Compound	Space group	System	Functional	Remark	E$_{surf}$ [J m-2]
BeSiP$_2$ (101)	I$\bar{4}$2d, tetragonal	-	DFT-r2SCAN	-	1.29
MnFe$_5$ (111)	F$\bar{4}$3m, cubic	-	DFT-r2SCAN	-	2.44
Pd$_9$Pb (001)	P4/mmm, tetragonal	same orientation, cut at a different position	DFT-r2SCAN	-	1.37
Hf10MnSb5	I422	(211) surface	DFT-r2SCAN	-	1.66
Ca2Si	P-62m	(11-21) surface	DFT-r2SCAN	may be polar	0.78
Li$_3$CaCuTe$_3$ (001)	P2$_1$/m, monoclinic	-	r²SCAN+rVV10	-	0.33
BaCdSnTe$_4$ (110)	Ama2, orthorhombic	-	r²SCAN+rVV10	-	0.34
NiCr$_2$S$_4$ (20$\bar{1}$)	C2/m, monoclinic	-	DFT-r2SCAN	-	0.58
Ti$_8$C (111)	Fm$\bar{3}$m, cubic	-	DFT-r2SCAN	-	1.96
TaOsC (110)	P4/nmm, tetragonal	-	DFT-r2SCAN	-	1.89
TaMnAl (112)	Cmcm, orthorhombic	-	DFT-r2SCAN	-	2.52
Na2Mn2GaTe5	C2	(10-1) surface	DFT-r2SCAN	-	0.27
MoCr$_2$Mn$_2$ (114)	I4/mmm, tetragonal	-	r²SCAN+rVV10	-	2.80
TaNiB (150)	Cmcm, orthorhombic	nonmagnetic calculation	DFT-r2SCAN	-	3.12
V$_3$MnCo$_4$ (110)	Im$\bar{3}$m, cubic	-	r²SCAN+rVV10	-	2.92
Co7B	Im-3m	(211) surface	DFT-r2SCAN	-	2.05
PdGeO$_4$ (10$\bar{1}$)	P2$_1$/c, monoclinic	-	DFT-r2SCAN	-	1.47
Ta24Os5Au3	C222	(112) surface	DFT-r2SCAN	-	3.03
CdTe (001)	Pbca, orthorhombic	-	DFT-r2SCAN	-	0.18
Mn$_4$Ir$_2$Zn$_2$C (112)	P4/mmm, tetragonal	-	DFT-r2SCAN	-	1.98
Tl$_2$Sn$_2$S$_3$ (22$\bar{1}$)	C2/c, monoclinic	-	r²SCAN+rVV10	-	0.34
Y$_2$Co$_3$Ru (20$\bar{2}$5)	R$\bar{3}$m, rhombohedral	-	DFT-r2SCAN	-	1.70
Zr2Mn3Ge	P63/mmc	(11-22) surface	DFT-r2SCAN	-	1.80
cubic perovskite KMgH$_3$ (211)	-	-	DFT-r2SCAN	-	0.54